r2SCAN+rVV10 predicts that sodium molybdenum oxide (NaMo3O6) (P21/m, monoclinic) has a density ρ of 5.42 g cm⁻³, an energy relative to competing phases of 52 meV/atom, a cohesive energy of the solid of 5.68 eV atom⁻¹ and a DOS(E_F) of 0.18 per eV per atom.
r2SCAN+U predicts that BaNiF4 (Cmc21) has a density ρ of 5.16 g cm⁻³ and an energy relative to competing phases of 2 meV/atom.